Calculated properties

Within DFT (r2SCAN), trigonal La₃P₂I (P-3m1) is found to have a lowest principal value of ρ_e-ph at 300 K from the r2SCAN functional of 32.16 μΩ-cm, a resistivity anisotropy ρ_max/ρ_min (r2SCAN) of 8.83, a r2SCAN electron-phonon resistivity at 77 K in the Ziman approximation of 8.16 μΩ-cm, a temperature coefficient of the phonon-limited resistivity at 300 K in r2SCAN of 0.36 % per K, a Drude relaxation time at 300 K (r2SCAN) of 14.7 fs and a ħω_p (r²SCAN) of 2.70 eV.
Within DFT (r2SCAN), cubic beryllium zinc silicide BeZnSi (F-43m) is found to have an average volume per atom of 14 Å^3/atom.
Within DFT (r2SCAN), orthorhombic tungsten diboride (Pmmn) is found to have a heat of formation of -0.4 eV/atom.
cubic barium zirconium tin oxide Ba₂ZrSnO₆ (Fm-3m) was studied in DFT (r2SCAN), where its average volume per atom equals 14 Å^3/atom.
Within DFT (r2SCAN), monoclinic WAsSe (C2/m) is found to have a heat of formation of -0.2 eV/atom.
hexagonal niobium tungsten boride NbWB₄ (P6/mmm) was studied in DFT (r2SCAN), where its total magnetic moment per atom equals 0.0 μ_B/atom.
Hg(SCN)Cl (Pnma) was studied in r²SCAN, of the electrons alone, at long wavelengths, where its n_max − n_min equals 0.426 and its real part of the refractive index equals 1.978.
Within r²SCAN+rVV10, Hg4TaCl6 (C2/m) is found to have an average volume per atom of 25 Å^3/atom.
Within r²SCAN+rVV10, KZn(BH4)Cl2 (P21/m) is found to have a total magnetic moment per atom of 0.0 μ_B/atom.
tetragonal Ga₂TeS₂ (I4₁md) was studied in hybrid DFT (HSE06), where its calculated band-gap energy equals 3.0 eV.
orthorhombic Na₅HP₂O₈ (Pmn2₁) was studied in DFT (r2SCAN), where its total magnetic moment per atom equals 0.0 μ_B/atom.
Within r²SCAN, from the Fermi surface, hexagonal intermetallic Pa₁₄Ni₈Cu₄₂Al (P-6) is found to have a mean intraband plasma frequency of 0.97 eV.